IrNi2Au [Pmmm] | MS2 (remark: doubtful) | magnetic moment: 0.44 μB/atom